Simulation summary

When bismuth pyrotitanate (space group Fd-3m, #227) is calculated with r2SCAN meta-GGA, the misfit strain for the best symmetry-preserving match to 4H-SiC(0001) is 15.7 %, the epitaxial strain on 4H-SiC(0001) at the optimal symmetry-conserving simple lattice match is 15.7 % and the lattice mismatch strain on 4H-SiC(0001) (best simple match) is 15.7 %. We ran r2SCAN meta-GGA on Ti3O (space group P312) and found that its misfit strain for the best symmetry-preserving match to 4H-SiC(0001) is 3.9 %, its area of the smallest cell lattice-matched to 4H-SiC(0001) to within 2% is 156 Å², its epitaxial strain on 4H-SiC(0001) at the optimal symmetry-conserving simple lattice match is 3.9 % and its lattice mismatch strain on 4H-SiC(0001) (best simple match) is 3.9 %.